Calculations on S<sub>Te</sub> (next to 1 Ge and 2 Sb) in a sheet of GeSbTe<sub>3</sub> (dopant: S, 8.33%) with DFT-r2SCAN yield a mean density of states in a window of roughly ±0.4 eV centred on E<sub>F</sub> of 0.477 states/eV per atom.

Calculations on Sr substituting for Ba in Ba2CuN2 (I4/mmm) (1 in 10) with DFT-r2SCAN yield a mean density of states in a window of roughly ±0.4 eV centred on E<sub>F</sub> of 0.593 states/eV per atom.

With DFT-PBEsol, we obtain for Cu<sub>Co</sub> in cubic Mn<sub>2</sub>CoGa (F-43m, cubic) (on 1 of 8 sublattice sites) (remark: doubtful) a mean density of states in a window of roughly ±0.4 eV centred on E<sub>F</sub> of 0.564 states/eV per atom, a DOS spin polarization near E<sub>F</sub> of 38.23 %, a total magnetization of the cell of 14.95 μB and a highest spin moment of any atom of 2.604 μB.

With r2SCAN+rVV10, we obtain for Ti2PbN (R-3m, rhombohedral) a mean density of states in a window of roughly ±0.4 eV centred on E<sub>F</sub> of 0.602 states/eV per atom.

With DFT-PBEsol, we obtain for Cu<sub>Ge</sub> in trigonal Ca<sub>3</sub>ZnAl<sub>3</sub>Ge<sub>2</sub> (P31m, trigonal) (on 1 of 6 sublattice sites) a mean density of states in a window of roughly ±0.4 eV centred on E<sub>F</sub> of 0.343 states/eV per atom.

Calculations on orthorhombic Hf<sub>2</sub>TiRh<sub>2</sub>NiAl<sub>3</sub> (Amm2, orthorhombic) with rev-vdW-DF2 yield a mean density of states in a window of roughly ±0.4 eV centred on E<sub>F</sub> of 0.535 states/eV per atom.

Calculations on B<sub>P</sub> (site 2 of 2) in hexagonal Ta<sub>5</sub>As<sub>2</sub>P<sub>3</sub> (P-6m2, hexagonal) (on 1 of 9 sublattice sites) with DFT-r2SCAN yield a mean density of states in a window of roughly ±0.4 eV centred on E<sub>F</sub> of 0.353 states/eV per atom.

With PBEsol+D3(BJ), we obtain for Au<sub>Zn</sub> in tetragonal BaZnGe<sub>3</sub> (I4mm, tetragonal) (on 1 of 5 sublattice sites) a mean density of states in a window of roughly ±0.4 eV centred on E<sub>F</sub> of 0.325 states/eV per atom.

Calculations on Pt<sub>Mo</sub><sup>×</sup> (site 1 of 4) in monoclinic W<sub>2</sub>Mo<sub>7</sub>Pt<sub>3</sub> (Pm, monoclinic) (calculated in a cell of 24 atoms) with DFT-r2SCAN yield a mean density of states in a window of roughly ±0.4 eV centred on E<sub>F</sub> of 0.712 states/eV per atom.

With rev-vdW-DF2, we obtain for orthorhombic Hf<sub>2</sub>Zr<sub>4</sub>CN<sub>5</sub> (Pmmm, orthorhombic) a mean density of states in a window of roughly ±0.4 eV centred on E<sub>F</sub> of 0.306 states/eV per atom.

Calculations on Be<sub>Si</sub> in tetragonal Ta<sub>2</sub>Si (I4/mcm, tetragonal) (on 1 of 8 sublattice sites) with HSE03 yield a mean density of states in a window of roughly ±0.4 eV centred on E<sub>F</sub> of 0.455 states/eV per atom.

Calculations on hexagonal Pt<sub>2</sub>Zn<sub>3</sub>Sn<sub>2</sub> (P6<sub>3</sub>/mmc, hexagonal) with r2SCAN+SOC yield a mean density of states in a window of roughly ±0.4 eV centred on E<sub>F</sub> of 0.261 states/eV per atom.